Calculated properties

- ordered Sr0.5Ca0.5HfO3 (space group P4/mmm, No. 123), 8 GPa: PBEsol calculated band-gap energy 3.75 eV